r2SCAN ΔSCF gives a Zn atom (with a share of the trapped electrons; neighbours O at 1.91, 1.94 and 2.07 Å; nearest metal In at 2.66 Å; 1.99 Å from the defect) at an O vacancy with one H 3.5 Å away (charge -1; as H on metal; the missing O was bonded to 1 In and 3 Zn; the metals nearest to the vacant site are In at 1.6 Å, In at 1.8 Å, Zn at 2.0 Å, Zn at 3.6 Å and In at 3.9 Å) in amorphous InGaZnO$_4$ cooled from the melt at 270 K/ps (remark: not checked against measurements; a learned potential made the glass; metals trap two of the electrons, and in HSE06 such forms are almost never as stable as charge +1; includes a lasting rearrangement of the glass; without the cell's charged background, about 0.2 eV higher per unit of positive charge) a core-electron binding energy shift ΔCEBE of Zn 2p from the Zn mean in the defect-free film of 0.54 eV.
HSE06 ΔSCF on r2SCAN geometries predicts that a Zn atom (neighbours O at 1.93, 2.04, 2.13 and 2.45 Å; H at 1.68 Å; nearest metal Ga at 2.86 Å; 1.68 Å from the defect) at interstitial H (charge -1; as H on metal; nearest metals Zn at 1.7 Å, Ga at 1.8 Å, Zn at 3.1 Å, Zn at 3.2 Å and Ga at 3.2 Å) in amorphous Ga-Zn oxide (Ga:Zn = 1:1) (remark: not checked against measurements; a learned potential made the glass; usually not the lowest form at this charge; without the cell's charged background, about 0.2 eV higher per unit of positive charge) has a core-electron binding energy shift ΔCEBE of Zn 2p from the Zn mean in the defect-free film of -0.54 eV.
HSE06 ΔSCF on r2SCAN geometries predicts that a Zn atom (with a share of the trapped electrons; neighbours O at 1.93, 2.03 and 2.35 Å; nearest metal Zn at 2.45 Å; 1.66 Å from the defect) at an O vacancy holding one H (charge -1; as H on metal; the missing O was bonded to 1 Ga and 3 Zn; nearest metals Zn at 1.7 Å, Ga at 1.9 Å, Zn at 1.9 Å, Zn at 2.0 Å and Zn at 3.5 Å) in amorphous Ga-Zn-O with Ga:Zn = 1:2 (remark: not checked against measurements; a learned potential made the glass; it may ionize in a larger cell; metals trap two of the electrons, and in HSE06 such forms are almost never as stable as charge +1; without the cell's charged background, about 0.2 eV higher per unit of positive charge) has a core-electron binding energy shift ΔCEBE of Zn 2p from the Zn mean in the defect-free film of -0.55 eV.
LAK ΔSCF on r2SCAN geometries predicts that a Zn atom (with a share of the trapped electrons; neighbours O at 1.98, 2.04 and 2.09 Å; nearest metal Zn at 2.44 Å; 2.46 Å from the defect) at interstitial H (charge -1; as a hydroxyl; nearest metals Zn at 2.4 Å, Zn at 2.5 Å, Zn at 2.5 Å, Zn at 2.8 Å and Zn at 3.1 Å) in amorphous Ga-Zn-O with Ga:Zn = 1:5 (remark: not checked against measurements; a learned potential made the glass; it may ionize in a larger cell; metals trap two of the electrons, and in HSE06 such forms are almost never as stable as charge +1; without the cell's charged background, about 0.2 eV higher per unit of positive charge) has a core-electron binding energy shift ΔCEBE of Zn 2p from the Zn mean in the defect-free film of -0.57 eV.